- Pd3Au (Pm-3m), on the lattice of Cu3Au: EAM (force field) lowest zone-center optical phonon frequency (negative if imaginary) 150.0 cm⁻¹
- SnGeO4 (Cmmm), uniaxial ε_[001] = +3%, ε⊥ = 0: PET-MAD-S 1.6 (machine-learned potential) lowest zone-center optical phonon frequency (negative if imaginary) 155.4 cm⁻¹
- InAlO3 (R3c): DFT (PBE) lowest zone-center optical phonon frequency (negative if imaginary) 141.0 cm⁻¹
- W2MoSi6 (C222), (001) plane strained biaxially by -1%: PET-OMat-S (machine-learned potential) lowest zone-center optical phonon frequency (negative if imaginary) 143.1 cm⁻¹
- PtOTe (P3m1): rev-vdW-DF2 lowest zone-center optical phonon frequency (negative if imaginary) 102.2 cm⁻¹
- Hf3N4 (I-43d): DFT (PBEsol) lowest zone-center optical phonon frequency (negative if imaginary) 56.92 cm⁻¹, mean high-frequency relative permittivity 6.439, long-wavelength index of refraction (isotropic average) 2.538, optical birefringence (extraordinary minus ordinary) 0.000
- ZnSc2S2Se2 (Cmm2), on the lattice of ZnAl2S2Se2: SevenNet-0+D3(BJ) (machine-learned potential) lowest zone-center optical phonon frequency (negative if imaginary) 46.96 cm⁻¹
- wurtzite AlP (P63mc), +2% biaxial (0001) strain at constant perpendicular cell length: revPBE+D3(BJ) lowest zone-center optical phonon frequency (negative if imaginary) 100.2 cm⁻¹, mean high-frequency relative permittivity 8.068 [experiment: unstrained AlP (F-43m): electronic permittivity = 7.5 (300 K)]
- Mg2SnSiP4 (C2): MACE-MPA-0 (machine-learned potential) lowest zone-center optical phonon frequency (negative if imaginary) 70.59 cm⁻¹
- B6P (R-3m), -2% biaxial strain in the (10-10) plane: DFT (PBEsol) lowest zone-center optical phonon frequency (negative if imaginary) 323.5 cm⁻¹, mean high-frequency relative permittivity 7.630, long-wavelength index of refraction (isotropic average) 2.762 [experiment: unstrained B6P (R-3m): refractive index = 2.8 (at 589 nm, in the basal plane, 300 K)]
- rock salt YSe (Fm-3m), (001) plane strained biaxially by -1%: MACE-MPA-0 (machine-learned potential) lowest zone-center optical phonon frequency (negative if imaginary) 167.0 cm⁻¹
- SiGe (R-3m), (0001) plane strained biaxially by +1%: Tersoff (force field) lowest zone-center optical phonon frequency (negative if imaginary) 123.1 cm⁻¹
- CdZnGa4O8 (F-43m): DFT (PBEsol) lowest zone-center optical phonon frequency (negative if imaginary) 125.7 cm⁻¹, mean high-frequency relative permittivity 4.382, long-wavelength index of refraction (isotropic average) 2.093, optical birefringence (extraordinary minus ordinary) 0.000
- YCd3Si2 (P6/mmm): PET-OMat-S (machine-learned potential) lowest zone-center optical phonon frequency (negative if imaginary) -90.36 cm⁻¹
- cubic SrZrO3 (Pm-3m): DFT (PBE) (remark: doubtful) lowest zone-center optical phonon frequency (negative if imaginary) -68.90 cm⁻¹
- Na2GaAlO4 (C2/m): SevenNet-l3i5 (machine-learned potential) lowest zone-center optical phonon frequency (negative if imaginary) 167.9 cm⁻¹